DFT results

Compound, System, Functional, Remark, Reactive adsorption energy from the gas (negative if exothermic) [eV]
"MeSO3H adsorbed on bare θ-TaN(0001), ending in Ta", "coverage 1.12 per nm², reacted: split into CH3 (on Ta), S (on Ta), 2 × O (on Ta) and OH (on Ta), 1 S-C and 3 S-O bonds opened", vdW-DF2, "the same calculation in r2SCAN+rVV10 missed its lab check; the surface is metastable, as it has a lower form; other products may be lower", -14.94
AlCl3/RuAl(110) adsorption system with a bare substrate, "coverage 1.00 per nm², reacted: split into AlCl2 (on Ru) and Cl (on Al and Ru), 1 Al-Cl bond opened", rev-vdW-DF2, "the same calculation in r2SCAN+rVV10 missed its lab check; counts from the monomer, though the vapour can be largely dimers; other products may be lower", -2.44
"OH adsorbed on hydroxylated α-Al2O3(0001), with 15.3 bridging OH per nm²", "coverage 0.73 per nm², reacted: OH2 (with H from the surface, unbound)", rev-vdW-DF2//r2SCAN+rVV10, not checked against measurements; other products may be lower, -1.16
Zr(NEtMe)4 adsorbed on α-quartz SiO2(0001) with 9.7 geminal silanols per nm², "coverage 0.70 per nm², reacted: ZrC12H33N4 (with H from the surface, on O), 1 C-H bond opened and 1 N-H bond formed", r2SCAN+rVV10, this method missed its lab check; other products may be lower, -2.11
Zn(iPr)2 adsorbed on bare Cu(111), "coverage 0.67 per nm², reacted: split into ZnC3H7 (on Cu) and C3H7 (on Cu), 1 Zn-C bond opened", r2SCAN+rVV10, this method missed its lab check; other products may be lower, -1.61
acetic acid adsorbed on bare GaN(10-10), "coverage 1.01 per nm², reacted: split into C2H3O2 (on Ga) and H (on N), 1 O-H bond opened", RPBE-D3//r2SCAN+rVV10, not checked against measurements; other products may be lower, -3.11
H2S adsorbed on bare bixbyite-structured In2O3(111), "coverage 0.56 per nm², reacted: split into SH (on In) and H (on O), 1 S-H bond opened", r2SCAN+rVV10, not checked against measurements; other products may be lower, -2.35
adsorbed F2 on hydroxylated hexagonal-phase La2O3(0001) with a hydroxyl density of 10.0 OH nm⁻², "coverage 0.83 per nm², reacted: split into 2 × F (on La), 1 F-F bond opened", r2SCAN+rVV10, "not checked against measurements; one of several forms of this termination; the surface is metastable, as it has a lower form", -5.97
"WCl6-adsorbed hydroxylated m-HfO2 (-111) surface, 2.3 bridging and 2.3 terminal OH groups/nm²", "coverage 0.76 per nm², reacted: split into WCl5 (on Hf and O) and Cl (on Hf), 1 W-Cl bond opened", rev-vdW-DF2//r2SCAN+rVV10, not checked against measurements; other products may be lower, -2.72
trifluoroacetylacetone (enol) adsorbed on β-Si3N4(0001) with 6.0 NH2 and 6.0 NH per nm², "coverage 0.67 per nm², reacted: split into C5H4O2F3 (unbound) and H (on N), 1 O-H bond opened", ωB97M-V//r2SCAN+rVV10, not checked against measurements; other products may be lower, -0.92
"CF2 adsorbed on 4H-SiC(0001), with one OH on each top Si atom", "coverage 1.02 per nm², reacted: CHF2 (with H from the surface, on O)", RPBE-D3//r2SCAN+rVV10, not checked against measurements; an idealized termination; other products may be lower, -2.15
"WCl5 adsorbed on bare NiSi(010), in the setting Pnma, whose b is the shortest axis", "coverage 0.89 per nm², reacted: split into WCl4 (on Ni and Si) and Cl (on Si), 1 W-Cl bond opened", r2SCAN+rVV10, "not checked against measurements; the thin slab distorts; the surface is metastable, as it has a lower form; other products may be lower", -3.94
"HfCp(NMe2)3 adsorbed on Ru(0001), with a full layer of H in fcc hollows", "coverage 0.99 per nm², reacted: HfC11H24N3 (with H from the surface, unbound)", rev-vdW-DF2, not checked against measurements; other products may be lower, -1.20
"B2H6 adsorbed on bare CoSi2(111), ending in a Si-Co-Si trilayer", "coverage 0.91 per nm², reacted: split into B2H5 (on Co and Si) and H (on Co), 1 B-H bond opened", rev-vdW-DF2, not checked against measurements; other products may be lower, -0.92
"Ta(NtBu)(NEt2)3 adsorbed on bare Si(100), with buckled dimers (p(2×2))", "coverage 0.42 per nm², reacted: split into TaC12H29N3 (on Si) and C4H10N (on Si), 1 Ta-N bond opened", r2SCAN+rVV10, this method missed its lab check; other products may be lower, -3.86
"SiCl4 adsorbed on hydroxylated β-Ga2O3(010), with 5.8 terminal OH and 5.8 bridging OH per nm²", "coverage 0.73 per nm², reacted: split into SiCl3 (on O) and Cl (on Ga), 1 Si-Cl bond opened", HSE06-D3//r2SCAN+rVV10, not checked against measurements; other products may be lower, -2.06